First-principles data

When a (11-20) slab of MgGa in P-6m2, no. 187 (6.3 Å thick film) is calculated with r2SCAN+SOC, the surface formation energy is 0.66 J m-2.
We ran HSE06 hybrid DFT on the (100) surface of Ta3NbP4 in Imm2 (8.2 Å film) (remark: doubtful: it includes the strain energy of another functional's geometry) and found that its surface formation energy is 2.79 J m-2.
When a (010) slab of SrZn<sub>2</sub>Al<sub>5</sub> in Immm, no. 71 (18.3 Å thick film) is calculated with DFT (PBEsol), the surface formation energy is 0.94 J m-2.
We ran SCAN+rVV10 on the (010) surface of KAuCdS2 in P2/c (16.0 Å film) (remark: doubtful: it includes the strain energy of another functional's geometry) and found that its surface formation energy is 0.57 J m-2.
When the (100) surface of SnGe7C2 in I-4m2 (7.4 Å film) is calculated with HSE06 hybrid DFT (remark: doubtful: it includes the strain energy of another functional's geometry), the surface formation energy is 0.76 J m-2.
We ran EAM (force field) on a (111) slab of L12 AgCu<sub>3</sub> (8.6 Å thick film) and found that its surface formation energy is 1.25 J m-2.
We ran PET-MAD-S 1.6 (machine-learned potential) on a (110) slab of ordered Hf<sub>0.5</sub>Zr<sub>0.5</sub>O<sub>2</sub> in I4<sub>1</sub>/amd, no. 141 (7.1 Å thick film) and found that its surface formation energy is 1.45 J m-2.
We ran r2SCAN meta-GGA on a (10-11) slab of LaY<sub>4</sub>Al<sub>2</sub> in R-3m, no. 166 (4.5 Å thick film) and found that its surface formation energy is 1.29 J m-2.